Computed values

Within HSE03, the (010) surface of AlGa2B3N6 (space group Cm) (8.6 Å film) (remark: doubtful: the cells may differ in a second way, such as a distortion that only some of them made, so their differences needn't come from the stated change) is found to have a calculated smallest direct gap of 3.342 eV. The (010) surface of γ-Y2Si2O7 (space group P21/c) (5.4 Å film) was studied in rev-vdW-DF2, where its calculated band gap equals 3.6 eV. A (010)-oriented surface of AsNbPTa (space group Imm2, no. 44) (10.2 Å thick film) was studied in GGA-PBE, where its work function equals 4.6 eV. A (100)-oriented surface of CoNiSi4 (space group C2/m, no. 12) (12.3 Å thick film) was studied in r²SCAN, where its surface energy equals 1.5 J/m2. Measurements on unstrained ZnTe (F-43m) find a band gap of 2.26 eV (bulk). ZnTe (space group I-4m2) (under +1.2% of biaxial strain in the (001) plane) was studied in r²SCAN, where its calculated widest gap near the Fermi level equals 1.569 eV and its calculated gap between filled and empty levels equals 1.569 eV. Within r²SCAN, a (11-20)-oriented surface of Ge3SSeTe (space group P3m1, no. 156) (6.0 Å thick film) is found to have an ionization energy of 4.7 eV. CGe5Si5Sn (space group Cm, no. 8) was studied in GGA-PBE, where its energy of mixing from SnSi5Ge6 and SnSi5C6 in the Cm structure equals 95.28 meV/atom. A (11-20)-oriented surface of Al2P3Sc (space group P-6m2, no. 187) (3.6 Å thick film) was studied in GGA-PBE, where its ionization energy equals 5.2 eV. I substituting for S (next to 1 Cd and 3 Hg) in CdHgS2 (space group R3m) (1 in 14) was studied in PBE+D3(BJ), where its calculated widest gap near the Fermi level equals 0.266 eV and its calculated gap between filled and empty levels equals 0.000 eV. Within PET-OMat-S (machine-learned potential), a Mg substitutional on In (Mg(In)) in CuPt-type AlInP2 (1-in-7 replacement) is found to have a substitution energy of -0.1 eV. Hf5N5S2 (space group C2/m) was studied in SCAN, where its density of states within about 0.4 eV of the Fermi level equals 0.086 states/eV per atom. Within PBE+D3(BJ), a Sb substitutional on Te (Sb(Te)) (site 3 of 4) in monoclinic molybdenum(IV) telluride (1-in-16 replacement) is found to have a lattice constant a of 6.330 Å, a lattice constant b of 3.465 Å, a lattice constant c of 13.19 Å, a mean distance from the doped site to its 3 nearest neighbours of 2.744 Å and a change in volume per atom of -0.847 %. A neutral Sn vacancy defect (Vac(Sn)) in silver tin diselenide (AgSnSe2) (space group R-3m, no. 166) (pure-element reservoirs, 28-atom supercell) was studied in WC (remark: doubtful: it includes the strain energy of another functional's geometry), where its defect formation energy equals 2.0 eV. Within GGA-PBE, an isolated sheet of MoSeTe (space group P-3m1, no. 164) (N = 3 layers) (remark: doubtful) is found to have an electron affinity of 3.7 eV. Within r²SCAN, a neutral Sn interstitial in Li3Ag3Sn2 (space group Pmm2) (under -1% of biaxial strain in the (001) plane (on the ordered crystal's own axes), 32-atom cell, from the pure elements) is found to have a defect formation energy of 1.7 eV. A Br substitutional on S (Br(S)) (site 1 of 3) in GeS3SeSn (space group P1, no. 1) (1-in-18 replacement) was studied in r²SCAN+D3(BJ) (remark: doubtful: it includes the strain energy of another functional's geometry), where its substitution energy equals 0.6 eV. Within GGA-PBEsol, Fe substituting for Al (site 3 of 3) in InAlPSb (space group P1) (1 in 6) (remark: doubtful: the moment doesn't fit the electron count, so bands are partly filled on this k-mesh) is found to have a net spin moment of the cell of 3.882 μB and a largest spin moment on one atom of 2.907 μB. Within rev-vdW-DF2, Hf3S2Se2Te2 (space group C2/m, no. 12) (remark: doubtful: the average over energy may be far from the value at the Fermi level itself, and can even change the other way) is found to have a density of states within about 0.2 eV of the Fermi level of 0.088 states/eV per atom. AgIn2KSe2 (space group P-3m1, no. 164) was studied in GGA-PBE, where its lowest optical phonon at the zone centre (negative if imaginary) equals 43.72 cm⁻¹. In the lab, bulk SnS (orthorhombic, Pnma) shows a smallest direct gap of 1.3 eV (bulk). Within HSE06@PBE, an isolated sheet of alpha-tin(II) sulfide (space group Pnma, no. 62) (N = 2 layers) is found to have a calculated smallest direct gap of 1.883 eV. Within GW (G0W0@PBEsol), O8SiTiZr2 (space group C2/m, no. 12) is found to have a calculated band gap of 3.1 eV. A sheet of ScGe2SbSe5 (space group P3m1) (2 layers) was studied in rev-vdW-DF2 (remark: doubtful), where its work function equals 4.2 eV. Within GGA-PBE, a neutral Al vacancy defect (Vac(Al)) (site 1 of 3) in Al5Ni (space group Cmmm, no. 65) (36-atom supercell) is found to have a density of states within about 0.4 eV of the Fermi level of 0.430 states/eV per atom. A Zn substitutional on Al (Zn(Al)) (site 1 of 2) in aluminium carbide (Al4C3) (space group C2/m, no. 12) (+1.2% biaxial strain in the (11-20) plane, 1/16 doping) was studied in GGA-PBE, where its lattice constant a equals 5.879 Å, its lattice constant b equals 3.344 Å, its lattice constant c equals 8.698 Å, its mean distance from the doped site to its 4 nearest neighbours equals 2.104 Å and its change in volume per atom equals 0.027 %.